Relaxed structures from a DFT study of an As vacancy near the interface of pseudomorphic Al0.25Ga0.75As on GaAs(001)

They can include metastable forms and reference structures, such as a clean host or a free molecule. Learned potentials proposed many of the starting structures, and made any amorphous part.

A periodic cell (Al12As95Ga84, charge -4, net moment 1 μB), relaxed in r2SCAN:
191
Lattice="11.3359 0 0 0 11.3359 0 0 0 34.0223" pbc="T T T"
As 1.411 1.412 0.696
As 7.079 1.412 0.696
As 4.25 4.252 0.698
As 9.918 4.252 0.698
As 1.411 7.08 0.696
As 7.079 7.08 0.695
As 4.251 9.919 0.698
As 9.919 9.92 0.699
Ga 2.843 0.01 2.122
Ga 8.511 0.012 2.123
Ga 0.009 2.844 2.122
Ga 5.678 2.844 2.122
Ga 2.843 5.679 2.122
Ga 8.511 5.679 2.122
Ga 0.011 8.512 2.123
Ga 5.678 8.512 2.122
As 4.263 1.427 3.541
As 9.93 1.43 3.544
As 1.426 4.263 3.541
As 7.095 4.263 3.542
As 4.262 7.096 3.542
As 9.93 7.096 3.541
As 1.429 9.931 3.543
As 7.095 9.931 3.541
Ga 0.022 0.023 4.969
Ga 5.688 0.02 4.969
Ga 2.854 2.855 4.964
Ga 8.522 2.857 4.971
Ga 0.019 5.689 4.969
Ga 5.687 5.688 4.969
Ga 2.856 8.523 4.971
Ga 8.524 8.525 4.966
As 1.441 1.442 6.382
As 7.105 1.438 6.383
As 4.269 4.27 6.38
As 9.939 4.275 6.385
As 1.437 7.106 6.383
As 7.107 7.108 6.378
As 4.274 9.94 6.385
As 9.942 9.943 6.38
Ga 2.863 0.029 7.815
Ga 8.534 0.031 7.814
Ga 0.028 2.864 7.815
Ga 5.689 2.859 7.814
Ga 2.858 5.69 7.814
Ga 8.53 5.704 7.815
Ga 0.03 8.535 7.814
Ga 5.703 8.532 7.815
As 4.28 1.44 9.228
As 9.954 1.444 9.221
As 1.439 4.28 9.228
As 7.11 4.28 9.212
As 4.279 7.111 9.212
As 9.946 7.126 9.223
As 7.125 9.947 9.223
As 1.444 9.955 9.221
Ga 8.536 2.872 10.647
Ga 5.696 5.697 10.649
Ga 2.871 8.537 10.647
Ga 0.032 0.032 10.678
Ga 5.715 0.03 10.663
Ga 2.838 2.839 10.666
Ga 0.029 5.716 10.663
Ga 8.554 8.555 10.681
As 4.271 4.272 12.037
As 9.945 4.291 12.049
As 7.117 7.118 12.05
As 4.29 9.945 12.049
As 1.436 1.436 12.093
As 7.154 1.436 12.056
As 1.436 7.154 12.056
As 9.963 9.964 12.102
Ga 5.703 2.845 13.448
Ga 2.844 5.704 13.448
Ga 11.27 2.818 13.528
Ga 8.538 5.713 13.49
Ga 5.712 8.539 13.49
Ga 2.817 11.271 13.528
Ga 8.62 0.116 13.576
Ga 0.115 8.62 13.576
As 4.286 1.427 14.824
As 1.426 4.287 14.824
As 7.095 4.276 14.86
As 4.275 7.096 14.86
As 9.951 7.146 14.888
As 7.145 9.952 14.888
As 10.102 1.35 15.064
As 1.349 10.102 15.064
Ga 2.782 2.783 16.22
Ga 8.538 2.806 16.208
Ga 2.805 8.539 16.208
Ga 5.673 0.007 16.284
Ga 0.006 5.674 16.284
Ga 5.676 5.677 16.29
Ga 8.605 8.606 16.381
As 4.231 4.232 17.648
As 10.105 10.106 17.587
As 7.103 1.413 17.69
As 9.857 4.279 17.679
As 1.411 7.104 17.69
As 7.107 7.108 17.676
As 4.278 9.858 17.679
Ga 1.472 1.473 17.753
Ga 11.218 2.745 19.008
Ga 11.24 8.534 19.044
Ga 2.744 11.219 19.008
Ga 8.533 11.241 19.044
Ga 5.63 2.796 19.07
Ga 2.795 5.631 19.07
Ga 8.463 5.668 19.093
Ga 5.667 8.464 19.093
As 4.191 1.352 20.471
As 9.84 1.39 20.541
As 1.351 4.192 20.471
As 7.045 4.221 20.513
As 4.22 7.046 20.513
As 9.897 7.061 20.522
As 1.389 9.841 20.541
As 7.06 9.898 20.522
Ga 2.794 2.795 21.874
Ga 8.444 2.792 21.935
Al 5.632 5.633 21.917
Al 11.311 5.622 21.9
Ga 2.791 8.445 21.935
Ga 8.473 8.475 21.918
Al 5.621 11.313 21.9
Al 11.308 11.309 21.892
As 1.383 1.384 23.34
As 4.209 4.21 23.338
As 9.885 4.22 23.346
As 4.219 9.886 23.346
As 9.896 9.897 23.348
As 7.024 1.377 23.367
As 1.376 7.025 23.367
As 7.05 7.051 23.351
Ga 5.62 2.803 24.764
Ga 11.305 2.801 24.75
Ga 2.801 5.62 24.764
Ga 8.474 5.638 24.757
Ga 5.637 8.475 24.757
Ga 11.304 8.47 24.756
Ga 2.8 11.306 24.75
Ga 8.469 11.305 24.756
As 4.21 1.384 26.201
As 9.888 1.387 26.192
As 1.383 4.211 26.201
As 7.05 4.221 26.191
As 4.22 7.051 26.191
As 9.887 7.055 26.197
As 1.385 9.889 26.192
As 7.054 9.888 26.197
Ga 2.802 2.803 27.615
Ga 8.475 2.81 27.602
Al 5.642 5.643 27.602
Al 11.309 5.641 27.602
Ga 2.809 8.476 27.602
Ga 8.476 8.477 27.609
Al 5.64 11.31 27.602
Al 11.308 11.309 27.601
As 1.384 1.385 29.038
As 7.056 1.39 29.031
As 4.228 4.229 29.032
As 9.895 4.229 29.032
As 1.389 7.058 29.031
As 7.056 7.057 29.034
As 4.228 9.896 29.032
As 9.896 9.898 29.034
Ga 5.653 2.82 30.449
Ga 2.819 5.654 30.449
Ga 11.322 8.487 30.45
Ga 8.486 11.323 30.45
Ga 11.318 2.819 30.451
Ga 8.486 5.654 30.45
Ga 5.652 8.487 30.45
Ga 2.818 11.319 30.451
As 4.237 1.403 31.88
As 9.903 1.403 31.883
As 1.402 4.238 31.88
As 7.07 4.237 31.881
As 4.236 7.071 31.881
As 9.905 7.072 31.881
As 1.402 9.904 31.883
As 7.07 9.906 31.881
Ga 2.83 2.831 33.3
Ga 8.498 2.832 33.301
Al 5.663 5.664 33.295
Al 11.331 5.664 33.295
Ga 2.83 8.499 33.301
Ga 8.499 8.5 33.301
Al 5.663 11.332 33.295
Al 11.331 11.332 33.295

A periodic cell (Al12As95Ga84, charge -3), relaxed in r2SCAN:
191
Lattice="11.3359 0 0 0 11.3359 0 0 0 34.0223" pbc="T T T"
As 1.412 1.413 0.697
As 7.08 1.413 0.697
As 4.252 4.253 0.696
As 9.92 4.254 0.696
As 1.413 7.082 0.697
As 7.08 7.082 0.697
As 4.253 9.921 0.696
As 9.921 9.922 0.697
Ga 2.838 0.003 2.124
Ga 8.506 0.005 2.126
Ga 0.002 2.839 2.124
Ga 5.671 2.838 2.125
Ga 2.837 5.672 2.125
Ga 8.505 5.672 2.125
Ga 0.004 8.507 2.126
Ga 5.671 8.506 2.125
As 4.257 1.421 3.536
As 9.924 1.424 3.539
As 1.42 4.258 3.536
As 7.089 4.257 3.538
As 4.256 7.09 3.538
As 9.925 7.09 3.537
As 1.423 9.925 3.539
As 7.089 9.926 3.537
Ga 0.012 0.013 4.969
Ga 5.678 0.01 4.969
Ga 2.843 2.844 4.964
Ga 8.51 2.846 4.971
Ga 0.009 5.679 4.969
Ga 5.677 5.678 4.97
Ga 2.845 8.511 4.971
Ga 8.513 8.514 4.967
As 1.431 1.432 6.376
As 7.095 1.428 6.378
As 4.259 4.26 6.373
As 9.929 4.265 6.378
As 1.427 7.096 6.378
As 7.097 7.098 6.373
As 4.264 9.93 6.378
As 9.932 9.933 6.373
Ga 2.851 0.016 7.814
Ga 8.522 0.019 7.814
Ga 5.677 2.847 7.814
Ga 0.015 2.852 7.814
Ga 2.846 5.678 7.814
Ga 8.519 5.691 7.815
Ga 0.018 8.523 7.814
Ga 5.691 8.52 7.815
As 4.268 1.429 9.223
As 9.943 1.433 9.216
As 1.428 4.269 9.223
As 7.099 4.269 9.207
As 4.268 7.1 9.207
As 9.935 7.115 9.218
As 1.433 9.944 9.216
As 7.114 9.936 9.218
Ga 8.526 2.862 10.646
Ga 5.686 5.687 10.648
Ga 2.861 8.527 10.646
Ga 0.022 0.023 10.676
Ga 5.705 0.02 10.661
Ga 2.828 2.829 10.665
Ga 0.019 5.706 10.661
Ga 8.544 8.545 10.679
As 4.262 4.263 12.032
As 9.936 4.283 12.045
As 7.109 7.11 12.046
As 4.282 9.937 12.045
As 1.427 1.428 12.089
As 7.144 1.428 12.051
As 1.427 7.145 12.051
As 9.954 9.955 12.097
Ga 5.697 2.839 13.447
Ga 2.838 5.698 13.447
Ga 11.263 2.812 13.526
Ga 8.532 5.707 13.489
Ga 5.706 8.533 13.489
Ga 2.811 11.264 13.526
Ga 8.612 0.11 13.573
Ga 0.109 8.613 13.573
As 4.281 1.421 14.822
As 1.421 4.282 14.822
As 7.09 4.271 14.858
As 4.27 7.091 14.858
As 9.946 7.141 14.886
As 7.14 9.947 14.886
As 10.095 1.344 15.059
As 1.343 10.096 15.059
Ga 2.781 2.782 16.219
Ga 8.536 2.803 16.207
Ga 2.802 8.537 16.207
Ga 5.671 0.005 16.283
Ga 0.004 5.672 16.283
Ga 5.675 5.676 16.288
Ga 8.606 8.607 16.38
As 4.231 4.232 17.648
As 10.107 10.108 17.585
As 7.102 1.412 17.69
As 9.857 4.278 17.678
As 1.411 7.103 17.69
As 7.108 7.109 17.675
As 4.277 9.858 17.678
Ga 1.476 1.477 17.76
Ga 11.221 2.751 19.01
Ga 11.244 8.538 19.043
Ga 2.75 11.222 19.01
Ga 8.537 11.245 19.042
Ga 5.634 2.8 19.07
Ga 2.799 5.635 19.07
Ga 8.467 5.672 19.092
Ga 5.671 8.468 19.092
As 4.198 1.358 20.476
As 9.845 1.395 20.543
As 1.357 4.199 20.476
As 7.051 4.227 20.515
As 4.226 7.052 20.515
As 9.902 7.067 20.523
As 1.394 9.846 20.543
As 7.066 9.903 20.523
Ga 2.802 2.803 21.875
Ga 8.452 2.8 21.935
Al 5.641 5.642 21.917
Al 11.32 5.632 21.901
Ga 2.8 8.453 21.935
Ga 8.482 8.483 21.917
Al 5.631 11.321 21.901
Al 11.317 11.318 21.892
As 1.392 1.393 23.344
As 4.219 4.22 23.342
As 9.895 4.23 23.35
As 4.229 9.896 23.35
As 7.034 1.386 23.371
As 1.385 7.035 23.371
As 7.059 7.06 23.355
As 9.906 9.906 23.351
Ga 5.63 2.812 24.765
Ga 11.315 2.812 24.751
Ga 2.811 5.631 24.765
Ga 8.484 5.648 24.757
Ga 5.647 8.485 24.757
Ga 11.314 8.481 24.757
Ga 2.811 11.316 24.751
Ga 8.48 11.315 24.757
As 4.221 1.396 26.205
As 9.899 1.398 26.197
As 1.395 4.222 26.205
As 7.062 4.232 26.195
As 4.231 7.063 26.195
As 9.898 7.067 26.201
As 1.397 9.9 26.197
As 7.066 9.899 26.201
Ga 2.812 2.814 27.617
Ga 8.485 2.82 27.605
Al 5.653 5.654 27.602
Al 11.321 5.653 27.603
Ga 2.819 8.486 27.605
Ga 8.486 8.487 27.611
Al 5.652 11.322 27.603
Al 11.319 11.32 27.602
As 1.395 1.396 29.043
As 7.067 1.401 29.036
As 4.24 4.241 29.036
As 9.907 4.241 29.036
As 1.4 7.068 29.036
As 7.067 7.068 29.039
As 4.24 9.908 29.036
As 9.908 9.909 29.038
Ga 5.658 2.826 30.452
Ga 11.323 2.825 30.454
Ga 2.825 5.659 30.452
Ga 8.492 5.659 30.453
Ga 5.658 8.493 30.453
Ga 11.327 8.493 30.453
Ga 2.824 11.324 30.454
Ga 8.492 11.328 30.453
As 4.242 1.41 31.881
As 9.909 1.41 31.883
As 1.409 4.243 31.881
As 7.077 4.243 31.881
As 4.242 7.078 31.881
As 9.91 7.079 31.881
As 1.409 9.91 31.883
As 7.077 9.911 31.881
Ga 2.83 2.832 33.303
Ga 8.498 2.832 33.304
Al 5.665 5.666 33.296
Al 11.333 5.666 33.296
Ga 2.831 8.499 33.304
Ga 8.499 8.5 33.304
Al 5.665 11.334 33.296
Al 11.333 11.334 33.296

A periodic cell (Al12As95Ga84, charge -2, net moment 1 μB), relaxed in r2SCAN:
191
Lattice="11.3359 0 0 0 11.3359 0 0 0 34.0223" pbc="T T T"
As 1.413 1.413 0.698
As 7.081 1.414 0.698
As 4.252 4.253 0.697
As 9.92 4.253 0.697
As 1.413 7.082 0.698
As 7.081 7.082 0.698
As 4.253 9.921 0.697
As 9.921 9.922 0.699
Ga 2.839 0.005 2.124
Ga 8.508 0.007 2.126
Ga 0.004 2.84 2.124
Ga 5.673 2.84 2.124
Ga 2.839 5.674 2.124
Ga 8.507 5.674 2.124
Ga 0.006 8.508 2.126
Ga 5.673 8.508 2.124
As 4.259 1.423 3.537
As 9.927 1.426 3.54
As 1.423 4.26 3.537
As 7.091 4.259 3.539
As 4.258 7.092 3.539
As 9.927 7.092 3.538
As 1.425 9.928 3.541
As 7.091 9.927 3.538
Ga 0.016 0.017 4.968
Ga 5.681 0.014 4.966
Ga 2.847 2.848 4.962
Ga 8.514 2.849 4.968
Ga 0.013 5.682 4.966
Ga 5.681 5.682 4.967
Ga 2.848 8.515 4.968
Ga 8.516 8.517 4.964
As 1.436 1.437 6.378
As 7.099 1.432 6.377
As 4.263 4.264 6.375
As 9.934 4.269 6.378
As 1.431 7.1 6.377
As 7.101 7.102 6.375
As 4.268 9.935 6.378
As 9.935 9.936 6.374
Ga 2.859 0.023 7.81
Ga 8.526 0.023 7.808
Ga 0.022 2.859 7.81
Ga 5.683 2.852 7.807
Ga 2.851 5.684 7.807
Ga 8.524 5.695 7.809
Ga 0.022 8.527 7.808
Ga 5.694 8.525 7.809
As 4.278 1.435 9.224
As 9.948 1.439 9.213
As 1.434 4.279 9.224
As 7.106 4.273 9.206
As 4.272 7.106 9.206
As 9.94 7.118 9.218
As 1.438 9.949 9.213
As 7.117 9.941 9.218
Ga 8.534 2.866 10.637
Ga 5.694 5.694 10.637
Ga 2.865 8.534 10.637
Ga 0.028 0.028 10.663
Ga 5.714 0.027 10.659
Ga 2.841 2.842 10.653
Ga 0.026 5.715 10.659
Ga 8.546 8.547 10.67
As 4.273 4.274 12.029
As 9.94 4.288 12.044
As 7.113 7.114 12.046
As 4.287 9.941 12.044
As 1.436 1.437 12.075
As 7.16 1.433 12.056
As 1.432 7.161 12.056
As 9.958 9.959 12.088
Ga 5.712 2.851 13.435
Ga 2.85 5.713 13.435
Ga 11.286 2.823 13.507
Ga 8.538 5.712 13.483
Ga 5.711 8.539 13.483
Ga 2.822 11.287 13.507
Ga 8.623 0.097 13.569
Ga 0.096 8.624 13.569
As 4.296 1.431 14.807
As 1.43 4.297 14.807
As 7.103 4.274 14.86
As 4.272 7.104 14.859
As 9.947 7.144 14.887
As 7.143 9.948 14.887
As 10.106 1.365 15.049
As 1.364 10.107 15.049
Ga 2.79 2.791 16.186
Ga 8.537 2.802 16.228
Ga 2.801 8.538 16.228
Ga 5.676 0.016 16.271
Ga 0.015 5.677 16.271
Ga 5.671 5.672 16.288
Ga 8.601 8.602 16.377
Ga 1.436 1.438 17.648
As 4.224 4.225 17.642
As 10.101 10.102 17.579
As 7.102 1.408 17.693
As 9.884 4.264 17.671
As 1.407 7.103 17.693
As 7.102 7.103 17.672
As 4.263 9.885 17.671
Ga 11.23 8.53 19.041
Ga 8.529 11.231 19.041
Ga 11.217 2.733 19.064
Ga 5.63 2.799 19.064
Ga 2.798 5.631 19.064
Ga 8.467 5.66 19.108
Ga 5.659 8.469 19.108
Ga 2.732 11.219 19.064
As 4.184 1.366 20.471
As 1.365 4.185 20.471
As 7.045 4.217 20.513
As 4.216 7.046 20.513
As 9.897 7.062 20.524
As 7.061 9.898 20.524
As 9.834 1.371 20.55
As 1.37 9.835 20.55
Ga 2.799 2.8 21.899
Ga 8.446 2.8 21.945
Al 5.637 5.638 21.923
Al 11.309 5.62 21.903
Ga 2.799 8.447 21.945
Ga 8.473 8.475 21.929
Al 5.619 11.31 21.903
Al 11.308 11.309 21.918
As 4.218 4.219 23.346
As 1.387 1.388 23.351
As 7.025 1.38 23.364
As 9.89 4.223 23.352
As 1.379 7.026 23.364
As 7.053 7.054 23.358
As 4.222 9.891 23.352
As 9.895 9.896 23.359
Ga 5.628 2.808 24.772
Ga 11.309 2.807 24.763
Ga 2.807 5.629 24.772
Ga 8.479 5.643 24.766
Ga 5.642 8.48 24.766
Ga 11.308 8.471 24.765
Ga 2.806 11.31 24.763
Ga 8.47 11.309 24.765
As 4.218 1.392 26.206
As 9.891 1.393 26.197
As 1.391 4.219 26.206
As 7.059 4.226 26.197
As 4.225 7.06 26.197
As 9.893 7.061 26.203
As 1.392 9.892 26.197
As 7.06 9.894 26.203
Ga 2.81 2.811 27.623
Ga 8.481 2.816 27.613
Al 11.317 5.649 27.609
Al 5.649 5.65 27.606
Ga 2.815 8.482 27.613
Ga 8.482 8.484 27.618
Al 5.647 11.318 27.609
Al 11.315 11.316 27.604
As 1.391 1.392 29.042
As 7.064 1.397 29.038
As 4.237 4.238 29.037
As 9.904 4.238 29.038
As 1.396 7.065 29.038
As 7.063 7.064 29.039
As 4.237 9.905 29.038
As 9.905 9.906 29.039
Ga 5.656 2.824 30.456
Ga 11.322 2.822 30.457
Ga 2.823 5.657 30.456
Ga 8.49 5.657 30.457
Ga 5.656 8.491 30.457
Ga 11.325 8.491 30.457
Ga 2.821 11.323 30.457
Ga 8.49 11.326 30.457
As 4.24 1.408 31.881
As 9.907 1.408 31.884
As 1.407 4.241 31.881
As 7.076 4.241 31.882
As 4.24 7.076 31.882
As 9.908 7.077 31.882
As 1.407 9.908 31.884
As 7.076 9.909 31.882
Ga 2.83 2.831 33.305
Ga 8.498 2.832 33.306
Al 5.665 5.666 33.297
Al 11.333 5.666 33.297
Ga 2.831 8.499 33.306
Ga 8.499 8.5 33.306
Al 5.665 11.334 33.297
Al 11.333 11.334 33.298

A periodic cell (Al12As95Ga84, charge -1), relaxed in r2SCAN:
191
Lattice="11.3359 0 0 0 11.3359 0 0 0 34.0223" pbc="T T T"
As 1.414 1.415 0.698
As 7.082 1.415 0.698
As 4.253 4.254 0.697
As 9.922 4.255 0.699
As 1.414 7.083 0.698
As 7.082 7.083 0.698
As 4.254 9.923 0.699
As 9.922 9.923 0.697
Ga 2.834 0.001 2.127
Ga 8.503 0.001 2.126
Ga 0.001 2.835 2.127
Ga 5.668 2.835 2.126
Ga 2.835 5.668 2.127
Ga 8.502 5.669 2.126
Ga 0.001 8.504 2.127
Ga 5.669 8.503 2.126
As 4.252 1.417 3.548
As 9.92 1.418 3.548
As 7.084 4.254 3.548
As 4.253 7.085 3.548
As 9.919 7.086 3.548
As 7.086 9.919 3.548
As 1.418 4.25 3.55
As 1.416 9.923 3.55
Ga 0 0.005 4.98
Ga 5.669 0 4.973
Ga 2.836 2.832 4.979
Ga 8.502 2.837 4.973
Ga 0.001 5.67 4.974
Ga 5.669 5.67 4.977
Ga 2.835 8.503 4.973
Ga 8.503 8.503 4.977
As 1.418 1.418 6.405
As 7.086 1.418 6.391
As 4.252 4.252 6.397
As 9.919 4.254 6.393
As 1.418 7.086 6.392
As 7.086 7.086 6.399
As 4.253 9.918 6.393
As 9.919 9.92 6.397
Ga 8.501 0.004 7.823
Ga 0.001 2.848 7.829
Ga 5.67 2.832 7.823
Ga 2.832 5.668 7.824
Ga 8.505 5.668 7.828
Ga 0.004 8.504 7.824
Ga 5.667 8.504 7.828
Ga 2.835 11.325 7.829
As 4.245 1.42 9.237
As 9.927 1.416 9.236
As 7.092 4.245 9.243
As 4.247 7.083 9.242
As 9.925 7.089 9.243
As 7.081 9.927 9.243
As 1.409 4.273 9.255
As 1.427 9.899 9.254
Ga 0.017 0.005 10.664
Ga 5.654 0.004 10.673
Ga 2.819 2.831 10.665
Ga 8.519 2.832 10.672
Ga 0.006 5.703 10.706
Ga 5.662 5.661 10.661
Ga 2.83 8.469 10.706
Ga 8.509 8.511 10.662
As 1.418 1.418 12.092
As 7.087 1.418 12.075
As 9.945 4.247 12.093
As 4.229 4.251 12.073
As 7.085 7.086 12.058
As 4.226 9.925 12.093
As 9.944 9.921 12.073
As 1.418 7.086 12.185
Ga 5.651 2.84 13.481
Ga 8.517 5.681 13.478
Ga 5.654 8.489 13.478
Ga 8.522 11.331 13.482
Ga 0.025 2.838 13.553
Ga 2.809 5.568 13.601
Ga 0.026 8.603 13.602
Ga 2.811 11.333 13.553
As 4.281 1.401 14.909
As 9.89 1.437 14.912
As 7.043 4.295 14.86
As 4.209 7.109 14.902
As 9.961 7.063 14.901
As 7.129 9.875 14.859
As 1.503 4.045 15.099
As 1.333 10.126 15.099
Ga 5.726 11.298 16.249
Ga 8.442 2.871 16.255
Ga 0.04 5.609 16.302
Ga 5.64 5.692 16.298
Ga 8.529 8.477 16.3
Ga 2.792 8.561 16.306
Ga 11.249 0.394 16.722
Ga 2.92 2.438 16.723
As 7.081 1.416 17.701
As 4.281 4.25 17.72
As 9.905 4.218 17.672
As 1.412 7.085 17.708
As 7.084 7.083 17.7
As 9.885 9.925 17.719
As 4.268 9.955 17.67
Ga 2.915 0.446 18.689
Ga 11.249 2.384 18.692
Ga 5.721 2.882 19.137
Ga 2.791 5.603 19.108
Ga 8.537 5.676 19.111
Ga 5.631 8.493 19.109
Ga 0.035 8.569 19.108
Ga 8.441 11.287 19.136
As 1.314 4.034 20.307
As 1.513 10.131 20.309
As 9.882 1.382 20.503
As 4.276 1.453 20.501
As 7.125 4.29 20.548
As 4.204 7.071 20.504
As 9.959 7.103 20.506
As 7.043 9.875 20.549
Al 0.026 5.568 21.805
Ga 2.808 8.604 21.815
Ga 2.798 2.845 21.862
Ga 8.522 2.841 21.93
Al 5.651 5.686 21.924
Ga 8.515 8.483 21.935
Al 0.027 11.326 21.854
Al 5.644 11.331 21.917
As 1.41 7.081 23.224
As 1.41 1.411 23.32
As 7.079 1.413 23.329
As 4.229 4.25 23.314
As 9.947 4.255 23.335
As 4.231 9.926 23.337
As 9.945 9.925 23.315
As 7.079 7.08 23.351
Ga 2.817 0.005 24.75
Ga 8.514 0.001 24.737
Ga 0.014 2.828 24.749
Ga 5.652 2.833 24.737
Ga 2.827 5.701 24.704
Ga 0.002 8.467 24.706
Ga 8.508 5.66 24.751
Ga 5.659 8.509 24.751
As 4.242 1.418 26.177
As 9.921 1.418 26.177
As 7.08 4.242 26.17
As 1.425 4.27 26.16
As 4.242 7.087 26.171
As 9.922 7.083 26.172
As 1.407 9.896 26.16
As 7.089 9.925 26.171
Al 5.668 0.003 27.587
Ga 2.833 2.848 27.59
Ga 8.499 2.83 27.597
Al 0.002 5.667 27.587
Al 5.665 5.667 27.582
Ga 2.829 8.502 27.596
Ga 8.503 8.503 27.593
Al -0.001 11.323 27.58
As 1.412 1.413 29.008
As 7.08 1.413 29.023
As 4.255 4.257 29.022
As 9.921 4.254 29.017
As 1.412 7.08 29.022
As 7.08 7.081 29.015
As 4.254 9.923 29.017
As 9.921 9.921 29.022
Ga 2.834 0.004 30.438
Ga 8.501 -0.001 30.445
Ga -0.001 2.831 30.438
Ga 5.668 2.836 30.445
Ga 2.834 5.669 30.445
Ga 8.501 5.669 30.441
Ga -0.001 8.502 30.445
Ga 5.667 8.502 30.441
As 4.249 1.418 31.872
As 9.918 1.418 31.872
As 1.416 4.248 31.87
As 7.086 4.252 31.872
As 4.25 7.087 31.872
As 9.917 7.085 31.872
As 1.418 9.921 31.87
As 7.084 9.918 31.872
Al 0.001 0.001 33.291
Al 5.667 0.001 33.291
Ga 2.833 2.835 33.299
Ga 8.503 2.835 33.299
Al 0 5.668 33.291
Al 5.668 5.669 33.292
Ga 2.834 8.504 33.299
Ga 8.502 8.502 33.299

A periodic cell (Al12As95Ga84, charge -1), relaxed in r2SCAN:
191
Lattice="11.3359 0 0 0 11.3359 0 0 0 34.0223" pbc="T T T"
As 1.42 1.422 0.703
As 7.088 1.421 0.705
As 4.26 4.261 0.706
As 9.927 4.261 0.702
As 1.42 7.089 0.705
As 7.088 7.089 0.703
As 4.26 9.928 0.702
As 9.927 9.928 0.706
Ga 2.841 0.007 2.123
Ga 8.508 0.008 2.127
Ga 0.006 2.842 2.123
Ga 5.675 2.841 2.127
Ga 2.84 5.676 2.127
Ga 8.508 5.675 2.125
Ga 0.007 8.509 2.127
Ga 5.674 8.51 2.125
As 4.257 1.422 3.542
As 9.927 1.426 3.542
As 1.421 4.258 3.542
As 7.092 4.259 3.543
As 4.258 7.093 3.543
As 9.926 7.091 3.542
As 1.425 9.928 3.542
As 7.09 9.927 3.542
Ga 0.011 0.012 4.962
Ga 5.675 0.008 4.964
Ga 2.838 2.839 4.961
Ga 8.51 2.843 4.964
Ga 0.007 5.676 4.964
Ga 5.675 5.677 4.963
Ga 2.842 8.511 4.964
Ga 8.509 8.51 4.962
As 1.425 1.426 6.385
As 7.092 1.425 6.377
As 4.255 4.256 6.371
As 9.927 4.259 6.381
As 1.424 7.094 6.377
As 7.092 7.094 6.378
As 4.258 9.928 6.381
As 9.93 9.931 6.371
Ga 2.843 0.008 7.809
Ga 8.515 0.01 7.795
Ga 0.007 2.844 7.809
Ga 5.67 2.842 7.795
Ga 2.841 5.672 7.795
Ga 8.509 5.678 7.802
Ga 0.009 8.517 7.795
Ga 5.676 8.511 7.802
As 4.263 1.427 9.22
As 9.924 1.424 9.219
As 1.426 4.264 9.22
As 7.083 4.26 9.207
As 4.259 7.084 9.207
As 9.927 7.105 9.207
As 1.423 9.925 9.219
As 7.104 9.928 9.207
Ga 0.009 0.01 10.647
Ga 5.696 0.009 10.633
Ga 2.841 2.842 10.647
Ga 8.492 2.842 10.631
Ga 0.008 5.697 10.633
Ga 5.674 5.675 10.642
Ga 2.841 8.493 10.632
Ga 8.511 8.512 10.643
As 9.893 4.294 12.013
As 4.293 9.894 12.013
As 1.425 1.426 12.052
As 7.096 1.425 12.066
As 4.262 4.263 12.059
As 1.424 7.097 12.067
As 7.092 7.094 12.055
As 9.924 9.925 12.061
Ga 11.3 2.888 13.415
Ga 2.887 11.301 13.415
Ga 8.517 0.004 13.501
Ga 5.672 2.847 13.496
Ga 2.846 5.673 13.496
Ga 8.498 5.688 13.495
Ga 0.003 8.518 13.501
Ga 5.687 8.499 13.495
As 4.244 1.392 14.854
As 9.946 1.462 14.86
As 1.391 4.245 14.854
As 7.099 4.253 14.915
As 4.252 7.101 14.915
As 9.931 7.087 14.916
As 1.461 9.947 14.86
As 7.087 9.932 14.916
Ga 0.446 0.448 16.198
Ga 2.411 2.412 16.192
Ga 5.627 0.002 16.327
Ga 8.555 2.846 16.332
Ga 0.001 5.627 16.327
Ga 5.601 5.602 16.33
Ga 2.845 8.556 16.332
Ga 8.581 8.581 16.335
As 4.067 4.068 17.607
As 10.119 10.12 17.606
As 7.089 1.421 17.707
As 1.421 7.09 17.707
As 7.089 7.09 17.7
As 10.101 4.085 17.789
As 4.084 10.102 17.789
Ga 8.57 0.002 19.076
Ga 5.61 2.841 19.077
Ga 2.84 5.611 19.077
Ga 8.566 5.614 19.1
Ga 0.001 8.57 19.076
Ga 5.614 8.567 19.1
Ga 2.443 0.393 19.184
Ga 0.392 2.443 19.184
As 7.074 4.245 20.499
As 4.245 7.075 20.499
As 9.934 7.108 20.5
As 7.107 9.934 20.5
As 4.232 1.443 20.556
As 9.936 1.402 20.561
As 1.443 4.233 20.556
As 1.401 9.937 20.56
Al 5.67 -0.001 21.918
Ga 8.501 2.844 21.929
Al 5.68 5.68 21.921
Al 11.335 5.671 21.918
Ga 2.843 8.501 21.929
Ga 8.5 8.501 21.929
Ga 2.88 2.88 21.998
Al 11.305 11.305 21.989
As 1.42 1.421 23.365
As 7.082 1.416 23.357
As 4.289 4.29 23.402
As 9.92 4.264 23.356
As 1.415 7.082 23.357
As 7.086 7.087 23.362
As 4.263 9.921 23.356
As 9.899 9.9 23.401
Ga 2.838 0.005 24.774
Ga 8.491 0.004 24.791
Ga 0.004 2.838 24.774
Ga 5.686 2.838 24.791
Ga 2.838 5.687 24.791
Ga 8.507 5.673 24.779
Ga 0.004 8.492 24.791
Ga 5.672 8.507 24.779
As 4.256 1.42 26.207
As 9.92 1.425 26.207
As 1.42 4.257 26.207
As 7.099 4.256 26.217
As 4.255 7.099 26.217
As 9.92 7.082 26.218
As 1.425 9.921 26.207
As 7.081 9.921 26.218
Al 0.005 0.006 27.613
Al 5.668 0.006 27.624
Ga 2.837 2.838 27.623
Ga 8.512 2.84 27.633
Al 0.005 5.668 27.624
Al 5.673 5.674 27.62
Ga 2.839 8.513 27.633
Ga 8.506 8.507 27.63
As 1.417 1.418 29.046
As 7.086 1.419 29.047
As 4.258 4.259 29.044
As 1.418 7.087 29.047
As 7.085 7.086 29.049
As 9.928 9.93 29.044
As 9.93 4.259 29.055
As 4.258 9.931 29.055
Ga 2.837 0.009 30.469
Ga 8.508 0.006 30.464
Ga 0.008 2.838 30.469
Ga 5.673 2.841 30.464
Ga 2.84 5.673 30.464
Ga 8.507 5.674 30.468
Ga 0.005 8.509 30.464
Ga 5.673 8.508 30.468
As 4.256 1.426 31.89
As 9.924 1.422 31.89
As 1.425 4.257 31.89
As 7.09 4.256 31.89
As 4.255 7.091 31.89
As 9.924 7.093 31.89
As 1.421 9.925 31.89
As 7.092 9.925 31.89
Al 0.005 0.006 33.305
Al 5.674 0.007 33.302
Ga 2.841 2.842 33.312
Ga 8.507 2.84 33.31
Al 0.006 5.675 33.302
Al 5.673 5.674 33.304
Ga 2.839 8.508 33.31
Ga 8.508 8.509 33.311
